Computed values

| crystal | space group | method | remark | ΔE$_{f}$ [eV atom⁻¹] | lab value |
|---|---|---|---|---|---|
| Cu$_{4}$Sn$_{3}$Bi | Pmm2 | DFT (LDA) | - | -0.02 | - |
| ordered Mg$_{0.5}$Hg$_{0.25}$Zn$_{0.25}$Se | I$\bar{4}$2m | N12 | doubtful: it includes the strain energy of another functional's geometry | -0.71 | - |
| Ge$_{3}$Pb$_{5}$ | Fmm2 | SevenNet-l3i5 (machine-learned potential) | doubtful: it relaxed to a cell whose proportions differ from the given one's by over 8% | 0.20 | - |
| Sr2PdAl | R3m | PET-OMat-S (machine-learned potential) | - | -0.49 | - |
| ordered AgIn$_{0.5}$Ga$_{0.5}$Te$_{2}$ | I$\bar{4}$2m | PET-OMat-S (machine-learned potential) | - | -0.28 | - |
| BiSbSSeTe | C2/m | r2SCAN+D3(BJ) | - | -0.33 | - |
| SrCaZrPbO6 | R3 | SevenNet-l3i5 (machine-learned potential) | - | -2.48 | - |
| Fe3Ir | Pmmn | DFT (LDA) | doubtful: it includes the strain energy of another functional's geometry | -0.19 | - |
| Y$_{3}$PtPd$_{2}$In$_{3}$ | P$\bar{6}$2m | DFT-PBEsol | - | -0.89 | - |
| CaMgP | I4/mmm | DFT-HSE06 | doubtful: it includes the strain energy of another functional's geometry | -0.92 | - |
| Pt3Cu | R-3m | r2SCAN+SOC | doubtful: it includes the strain energy of another functional's geometry | -0.08 | - |
| Mg$_{2}$HgTe$_{3}$ | Cc | MACE-MPA-0 (machine-learned potential) | - | -0.66 | - |
| LaTiSnO$_{6}$ | I$\bar{4}$ | DFT (LDA) | - | -2.61 | - |
| AuAg$_{4}$In | Cmmm | DFT-r2SCAN | - | -0.08 | - |
| Au$_{4}$Ag$_{2}$Cd$_{3}$ | C2/m | DFT-PBEsol | - | -0.10 | - |
| NiWO$_{4}$ | C2/m | DFT-PBEsol | - | -1.70 | NiWO4 (P2/c): formation enthalpy -270.9 kcal/mol (298 K) |